{"compound": "an adlayer of AlF on Rh(111)", "system": "1.01 nm² cell", "method": "optB88-vdW//rev-vdW-DF2", "remark": "not checked against measurements", "coverage-averaged adsorption energy at 1.0/nm², per adsorbate, negative when stable [eV]": -3.12, "coverage-averaged adsorption energy at 7.9/nm², per adsorbate, negative when stable [eV]": -3.52, "coverage-averaged adsorption energy at 8.9/nm², per adsorbate, negative when stable [eV]": -3.45, "coverage-averaged adsorption energy at 11.9/nm², per adsorbate, negative when stable [eV]": -3.34, "coverage-averaged adsorption energy at 13.9/nm², per adsorbate, negative when stable [eV]": -3.08, "coverage-averaged adsorption energy at 14.9/nm², per adsorbate, negative when stable [eV]": -2.90}
{"compound": "free pair of neutral chlorine and cadmium atoms", "system": "lowest state found, V(r)/(Z_1Z_2e²/4πε_0r)", "method": "scalar-relativistic r²SCAN", "remark": "not checked against measurements", "screening function at r = 1.3 Å": 0.00373, "screening function at r = 1.4 Å": 0.00259, "screening function at r = 1.5 Å": 0.00172, "screening function at r = 1.6 Å": 0.00107, "screening function at r = 1.8 Å": 0.000237, "screening function at r = 2 Å": -0.000190}
{"compound": "CO* → C* + O* on Ru(10-15)", "method": "harmonic transition-state theory on optB88-vdW//rev-vdW-DF2", "remark": "the same calculation in rev-vdW-DF2 missed its lab check on barriers", "log10 of the forward rate coefficient in s⁻¹ at 200 °C": 3.4, "log10 of the forward rate coefficient in s⁻¹ at 300 °C": 5.0, "log10 of the forward rate coefficient in s⁻¹ at 400 °C": 6.2, "log10 of the site-normalized backward rate constant in s⁻¹ at unit coverages, 300 °C": 2.3, "log10 of the fraction of gas-phase collisions with the surface that lead to reaction at 300 °C": 0.0}
{"compound": "amorphous In-Ga-Zn-O (In:Ga:Zn = 3:1:1)", "system": "O atom (bonded to 3 In and 1 Zn; 3.93 Å from the defect) at interstitial H (charge -1; as H on metal; nearest metals Zn at 1.7 Å, In at 1.9 Å, Zn at 2.3 Å, In at 2.7 Å and In at 3.3 Å)", "method": "r2SCAN meta-GGA", "remark": "such values missed their lab check; a learned potential made the glass; usually not the lowest form at this charge; includes a lasting rearrangement of the glass", "¹⁷O quadrupole coupling C_Q (eQV_zz/h) [MHz]": 2.47, "EFG asymmetry parameter η": 0.45}
{"compound": "MoF6 on the (0001) face of hydroxylated hexagonal La2O3 with 10.0 OH/nm²", "system": "associative (non-dissociative) adsorption at 0.83 nm⁻²", "method": "RPBE-D3//r²SCAN+rVV10", "remark": "not checked against measurements; one of several forms of this termination; the surface is metastable, as it has a lower form; a bond of the surface opens", "electronic adsorption energy ΔE_ads, exothermic negative [eV]": -2.85}
{"compound": "HCO adsorbed on Si-terminated C49-TiSi2(021) (axes a < c < b)", "method": "rev-vdW-DF2", "net adsorbate charge (Bader partitioning of the electron density) [e]": -0.92, "adsorption-induced work function shift Δφ for a surface area of 1.36 nm² per adsorbate [eV]": -0.19, "harmonic ν_max of the adsorbate [cm⁻¹]": 2900}
{"compound": "Al", "space_group": "Fm-3m, cubic", "system": "random substitution of aluminum by phosphorus, 12.0 defects per 100 lattice sites", "method": "r²SCAN on PBEsol geometries", "approximate Al share of the projected DOS at the Fermi level [%]": 81, "approximate P share of the projected DOS at the Fermi level [%]": 19}
{"compound": "zinc blende Si0.5Ge0.5", "space_group": "F-43m, cubic", "system": "pair made of a vacancy on the Si sublattice and Ga at the Si position, ordered compound, not a random alloy, M_tot(q = -2) = 1 μB, M_tot(q = -3) = 0 μB", "method": "HISS", "remark": "the same atoms are lower as another defect; the pair isn't bound at some charges", "ΔQ (-2/-3) [amu^½ Å]": 2.38, "largest single-atom relaxation between charge states -2 and -3 [angstrom]": 0.13}